* Hf interstitial in a-Cu50Ta50, relaxation started from the biggest holes in the network, averaged over sites: PBEsol on r2SCAN geometries (remark: not checked against measurements; a learned potential made the glass) solution energy with respect to elemental bulk Hf 0.33 eV
* ditungsten carbide (P-31m), Re substitutional on W, element-rich limits at μ_i = μ_i(pure element) or where a vacancy formation energy reaches zero, other compounds neglected: PBEsol on r2SCAN geometries (remark: not checked against measurements) Re impurity formation energy in the W-rich limit, referenced to bulk Re 0.51 eV, Re impurity formation energy in the C-rich limit, referenced to bulk Re 0.41 eV
* CoSi (P213), N trapped at a vacancy of Si, N next to 3 Co, including the vacancy's formation, N taken from NH3 with release of H2, removed Si referred to the pure element: PBEsol on rescaled r2SCAN geometries (remark: not checked against measurements) solution energy without ZPE correction 5.09 eV, impurity solution energy after r2SCAN zero-point correction 4.66 eV
* TiC (Fm-3m), N trapped at a vacancy of Ti, N next to 5 Ti, host C displaced off the lattice sites, including the vacancy's formation, N taken from NH3 with release of H2, removed Ti referred to the pure element: RPBE on rescaled r2SCAN geometries (remark: not checked against measurements) solution energy without ZPE correction 4.75 eV, impurity solution energy after r2SCAN zero-point correction 4.34 eV
* dimolybdenum carbide (Pbcn), Ir interstitial defect: RPBE on r2SCAN geometries (remark: not checked against measurements; a lower, disordered structure isn't counted) Ir defect formation energy (reference: elemental bulk Ir) 5.50 eV
* titanium monosilicide (Pnma), vanadium interstitial defect: optB86b-vdW on r2SCAN geometries (remark: not checked against measurements) V defect formation energy (reference: elemental bulk V) 4.35 eV
* amorphous SiOₓ with x = 1.5 (modelled as Si44O66), one HF molecule, at one cell's lowest site, centred 2.74 Å from the nearest atom of the undisturbed glass, closest contact H to O 1.75 Å: PBE0-D3(BJ) on r2SCAN+rVV10 geometries (remark: not checked against measurements; the glass is a bond-switching model) incorporation energy relative to the isolated gas species (negative if bound) -0.49 eV
* rhodium silicide (Pnma), Ni substitutional on Si: PBEsol on r2SCAN geometries (remark: not checked against measurements) defect formation energy of dissolved Ni, chemical potentials fixed by bulk Ni and bulk Si 2.90 eV
* Mo3Si (Pm-3n), Co on Si's site, rich limits set by the pure elements or spontaneous vacancies, ignoring other compounds: PBEsol on r2SCAN geometries (remark: not checked against measurements) Co impurity formation energy in the Mo-rich limit, referenced to bulk Co 0.14 eV, Co impurity formation energy in the Si-rich limit, referenced to bulk Co 1.62 eV
* Mo interstitial in a-TiSi2O6, q = +3, E_F = E_g/2 above the VBM, average of the lowest-energy sites of all cells: HSE06 on r2SCAN geometries (remark: not checked against measurements; a learned potential made the glass) solution energy (atomic Mo reference) -4.60 eV
* Ni interstitial in a-La2Si2O7, defect charge 0, energetically preferred site of each cell, arithmetic mean over cells: PBEsol on r2SCAN geometries (remark: not checked against measurements; a learned potential made the glass) solution energy with respect to elemental bulk Ni 1.54 eV, solution energy (atomic Ni reference) -3.92 eV
* borosilicate glass with an atomic ratio B:Si = 4:15 (modeled as Si30B8O72), one NH3 molecule, lowest-energy site in one cell, centered 2.19 Å from the nearest atom of the pristine glass, shortest contact N–B 1.67 Å: rev-vdW-DF2 on r2SCAN+rVV10 geometries (remark: not checked against measurements; the glass is a bond-switching model) incorporation energy relative to the isolated gas species (negative if bound) -1.02 eV
* NbSi2 (P6222), interstitial C, most stable site, C next to 4 Si, C taken from diamond: RPBE on rescaled r2SCAN geometries (remark: not checked against measurements) solution energy without ZPE correction 2.78 eV
* AuAl2 (Fm-3m), Cr on Au's site: RPBE on r2SCAN geometries (remark: not checked against measurements) defect formation energy of dissolved Cr, chemical potentials fixed by bulk Cr and bulk Au 2.71 eV
* molybdenum mononitride (Pnma), helium trapped by the nitrogen vacancy, He surrounded by 4 Mo and 3 N, including the cost of creating the vacancy, relative to gas-phase He and pure elemental N: r2SCAN (remark: not checked against measurements; the defect's cell may have distorted, which slightly raises its energy) solution energy without ZPE correction 5.63 eV, ZPE-corrected solution energy 5.74 eV
* interstitial Pb impurity in hydrogenated silicon nitride dielectric (amorphous SiN:H, [H] = 20 at.%), q = +1, E_F = E_g/2 above the VBM, average of the lowest-energy sites of all cells: HSE06 on r2SCAN geometries (remark: not checked against measurements; the glass is a bond-switching model; the guest binds to a flaw of the glass in some cells) solution energy (atomic Pb reference) -0.56 eV
* zirconium disilicide (Cmcm), Cu substitutional on Zr, element-rich limits at μ_i = μ_i(pure element) or where a vacancy formation energy reaches zero, other compounds neglected: RPBE on r2SCAN geometries (remark: not checked against measurements) Cu impurity formation energy in the Zr-rich limit, referenced to bulk Cu 3.20 eV, Cu impurity formation energy in the Si-rich limit, referenced to bulk Cu 1.55 eV
* cobalt disilicide (Fm-3m), Sc substitutional on Co: RPBE on r2SCAN geometries (remark: not checked against measurements) defect formation energy of dissolved Sc, chemical potentials fixed by bulk Sc and bulk Co 2.91 eV
* tantalum carbide (Fm-3m), Be substitutional on C, element-rich limits at μ_i = μ_i(pure element) or where a vacancy formation energy reaches zero, other compounds neglected: PBEsol on r2SCAN geometries (remark: not checked against measurements) Be impurity formation energy in the Ta-rich limit, referenced to bulk Be 1.40 eV, Be impurity formation energy in the C-rich limit, referenced to bulk Be 1.83 eV
* titanium trialuminide (I4/mmm), phosphorus trapped by the aluminum vacancy, energetically preferred Al site, P adjacent to 4 Ti and 8 Al, includes forming the vacancy, phosphorus uptake from PH3 giving off H2, removed atom going to pure aluminum: RPBE on rescaled r2SCAN geometries (remark: not checked against measurements) solution energy without ZPE correction -0.26 eV, impurity solution energy after r2SCAN zero-point correction -0.44 eV
* Rh interstitial in a-La2Si2O7, q = +2, E_F = E_g/2 above the VBM, average of the lowest-energy sites of all cells: PBEsol on r2SCAN geometries (remark: not checked against measurements; a learned potential made the glass; the glass settled further in some cells) solution energy with respect to elemental bulk Rh 2.82 eV, solution energy (atomic Rh reference) -3.85 eV
* ScAl (Pm-3m), Y substitutional on Sc: optB86b-vdW on r2SCAN geometries (remark: not checked against measurements) defect formation energy of dissolved Y, chemical potentials fixed by bulk Y and bulk Sc 0.22 eV
* hafnium nitride (Fm-3m), Cr interstitial defect: optB86b-vdW on r2SCAN geometries (remark: not checked against measurements) Cr defect formation energy (reference: elemental bulk Cr) 8.04 eV
* an extra Mo atom in amorphous Na2Si2O5, charge +3, Fermi level at mid-gap, mean over cells' lowest sites: HSE06 on r2SCAN geometries (remark: not checked against measurements; a learned potential made the glass) solution energy (atomic Mo reference) -3.57 eV
* Mo interstitial in a-La2Si2O7, q = +3, E_F = E_g/2 above the VBM, average of the lowest-energy sites of all cells: r2SCAN+rVV10 on r2SCAN geometries (remark: not checked against measurements; a learned potential made the glass) solution energy with respect to elemental bulk Mo 0.42 eV, solution energy (atomic Mo reference) -5.57 eV
* vanadium nitride (P-6m2), Os substitutional on N: PBEsol on r2SCAN geometries (remark: not checked against measurements) E_sol(Os) vs. bulk Os and N2 11.36 eV
* Ni2Al3 (P-3m1), Nb substitutional on Al, lowest-energy inequivalent site: PBEsol on r2SCAN geometries (remark: not checked against measurements) defect formation energy of dissolved Nb, chemical potentials fixed by bulk Nb and bulk Al 1.70 eV
* TiB2 (P6/mmm), interstitial Cr: r2SCAN (remark: not checked against measurements; may not be converged with the cell's size) Cr defect formation energy (reference: elemental bulk Cr) 9.66 eV
* tantalum (P4_2/mnm), S interstitial defect, most favorable site, S 7-fold coordinated to Ta, μ_S referenced to H2S consumed and H2 formed: r2SCAN (remark: not checked against measurements) solution energy without ZPE correction -0.41 eV, ZPE-corrected solution energy -0.48 eV
* TiAlN2 (I4_1/amd), bromine trapped by the titanium vacancy, Br next to 6 N, 3 Ti and 1 Al, one Al atom on a site of Ti after leaving its own, vacancy formation included, Br reservoir Br2 gas, removed Ti relative to elemental Ti: RPBE on rescaled r2SCAN geometries (remark: not checked against measurements) solution energy without ZPE correction 9.65 eV, impurity solution energy after r2SCAN zero-point correction 9.69 eV
* divanadium nitride (P-31m), Si substitutional on vanadium: r2SCAN (remark: not checked against measurements) defect formation energy of dissolved Si, chemical potentials fixed by bulk Si and bulk V 2.73 eV
* Ti2AlC (P6_3/mmc), Cd substitutional on Ti: optB86b-vdW on r2SCAN geometries (remark: not checked against measurements) defect formation energy of dissolved Cd, chemical potentials fixed by bulk Cd and bulk Ti 3.55 eV